Simulation summary

We ran DFT (LDA) on LiRaCl3 [Pm-3m, No. 221] and found that its inverse absorption coefficient α⁻¹ at 30.4 nm from time-dependent density functional theory is 140.2 nm, its inverse absorption coefficient α⁻¹ at 58.4 nm from time-dependent density functional theory is 7.6 nm, its TD-DFT reflectivity R at λ = 30.4 nm is 0.37 %, its TD-DFT reflectivity R at λ = 58.4 nm is 18.6 % and its optical penetration depth at 30.4 nm divided by that at 58.4 nm is 18.4.
When Li3Se [P6_3/m, No. 176] is calculated with DFT (LDA), the inverse absorption coefficient α⁻¹ at 30.4 nm from time-dependent density functional theory is 585.8 nm, the inverse absorption coefficient α⁻¹ at 58.4 nm from time-dependent density functional theory is 54.7 nm, the TD-DFT reflectivity R at λ = 30.4 nm is 0.04 %, the TD-DFT reflectivity R at λ = 58.4 nm is 1.6 % and the optical penetration depth at 30.4 nm divided by that at 58.4 nm is 10.7.
When CsAmCl3 [P4/mbm, No. 127] is calculated with DFT (LDA), the inverse absorption coefficient α⁻¹ at 30.4 nm from time-dependent density functional theory is 46.9 nm, the inverse absorption coefficient α⁻¹ at 58.4 nm from time-dependent density functional theory is 14.5 nm, the TD-DFT reflectivity R at λ = 30.4 nm is 0.43 %, the TD-DFT reflectivity R at λ = 58.4 nm is 3.9 % and the optical penetration depth at 30.4 nm divided by that at 58.4 nm is 3.2.
When barium aluminum niobate (Ba2AlNbO6) [Fm-3m, No. 225] is calculated with DFT-r2SCAN, the inverse absorption coefficient α⁻¹ at 30.4 nm from time-dependent density functional theory is 16.7 nm, the inverse absorption coefficient α⁻¹ at 58.4 nm from time-dependent density functional theory is 4.4 nm, the TD-DFT reflectivity R at λ = 30.4 nm is 1.46 % and the TD-DFT reflectivity R at λ = 58.4 nm is 18.6 %.
We ran DFT (LDA) on Li2HCl [R-3m, No. 166] and found that its inverse absorption coefficient α⁻¹ at 30.4 nm from time-dependent density functional theory is 458.5 nm, its inverse absorption coefficient α⁻¹ at 58.4 nm from time-dependent density functional theory is 19.1 nm, its TD-DFT reflectivity R at λ = 30.4 nm is 0.13 %, its TD-DFT reflectivity R at λ = 58.4 nm is 3.2 % and its optical penetration depth at 30.4 nm divided by that at 58.4 nm is 24.1.
We ran DFT-r2SCAN on Os2Pt [R-3m, No. 166] and found that its inverse absorption coefficient α⁻¹ at 30.4 nm from time-dependent density functional theory is 14.7 nm, its inverse absorption coefficient α⁻¹ at 58.4 nm from time-dependent density functional theory is 3.5 nm, its TD-DFT reflectivity R at λ = 30.4 nm is 2.15 % and its TD-DFT reflectivity R at λ = 58.4 nm is 36.7 %.
We ran DFT (LDA) on LuB2C [R-3m, No. 166] and found that its inverse absorption coefficient α⁻¹ at 30.4 nm from time-dependent density functional theory is 9.4 nm, its inverse absorption coefficient α⁻¹ at 58.4 nm from time-dependent density functional theory is 11.0 nm, its TD-DFT reflectivity R at λ = 30.4 nm is 3.56 % and its TD-DFT reflectivity R at λ = 58.4 nm is 13.0 %.
We ran DFT-r2SCAN on Al2WN4 [Fd-3m] and found that its inverse absorption coefficient α⁻¹ at 30.4 nm from time-dependent density functional theory is 29.8 nm, its inverse absorption coefficient α⁻¹ at 58.4 nm from time-dependent density functional theory is 5.8 nm, its TD-DFT reflectivity R at λ = 30.4 nm is 0.70 % and its TD-DFT reflectivity R at λ = 58.4 nm is 33.1 %.
We ran DFT-r2SCAN on Os2PtBe [F-43m, No. 216] and found that its inverse absorption coefficient α⁻¹ at 30.4 nm from time-dependent density functional theory is 16.8 nm, its inverse absorption coefficient α⁻¹ at 58.4 nm from time-dependent density functional theory is 5.4 nm, its TD-DFT reflectivity R at λ = 30.4 nm is 1.73 % and its TD-DFT reflectivity R at λ = 58.4 nm is 21.1 %.
When RbAlS8 [I-4, No. 82] is calculated with DFT (LDA), the inverse absorption coefficient α⁻¹ at 30.4 nm from time-dependent density functional theory is 170.9 nm, the inverse absorption coefficient α⁻¹ at 58.4 nm from time-dependent density functional theory is 17.5 nm, the TD-DFT reflectivity R at λ = 30.4 nm is 0.21 %, the TD-DFT reflectivity R at λ = 58.4 nm is 5.9 % and the optical penetration depth at 30.4 nm divided by that at 58.4 nm is 9.8.
We ran DFT (LDA) on Os2HfGa [Fm-3m, No. 225] and found that its inverse absorption coefficient α⁻¹ at 30.4 nm from time-dependent density functional theory is 12.6 nm, its inverse absorption coefficient α⁻¹ at 58.4 nm from time-dependent density functional theory is 7.7 nm, its TD-DFT reflectivity R at λ = 30.4 nm is 1.66 % and its TD-DFT reflectivity R at λ = 58.4 nm is 22.9 %.
We ran DFT (LDA) on HfMnB4 [Cmmm, No. 65] and found that its inverse absorption coefficient α⁻¹ at 30.4 nm from time-dependent density functional theory is 12.9 nm, its inverse absorption coefficient α⁻¹ at 58.4 nm from time-dependent density functional theory is 7.2 nm, its TD-DFT reflectivity R at λ = 30.4 nm is 1.59 % and its TD-DFT reflectivity R at λ = 58.4 nm is 33.9 %.
We ran DFT (LDA) on Re7Tc2 [R-3m] and found that its inverse absorption coefficient α⁻¹ at 30.4 nm from time-dependent density functional theory is 27.0 nm, its inverse absorption coefficient α⁻¹ at 58.4 nm from time-dependent density functional theory is 4.0 nm, its TD-DFT reflectivity R at λ = 30.4 nm is 0.20 % and its TD-DFT reflectivity R at λ = 58.4 nm is 49.2 %.
We ran DFT-r2SCAN on PtBe [Pm-3m, No. 221] and found that its inverse absorption coefficient α⁻¹ at 30.4 nm from time-dependent density functional theory is 16.0 nm, its inverse absorption coefficient α⁻¹ at 58.4 nm from time-dependent density functional theory is 5.9 nm, its TD-DFT reflectivity R at λ = 30.4 nm is 1.23 % and its TD-DFT reflectivity R at λ = 58.4 nm is 27.2 %.
We ran DFT-r2SCAN on MnRu [Pm-3m, No. 221] and found that its inverse absorption coefficient α⁻¹ at 30.4 nm from time-dependent density functional theory is 19.7 nm, its inverse absorption coefficient α⁻¹ at 58.4 nm from time-dependent density functional theory is 5.7 nm, its TD-DFT reflectivity R at λ = 30.4 nm is 0.85 % and its TD-DFT reflectivity R at λ = 58.4 nm is 17.5 %.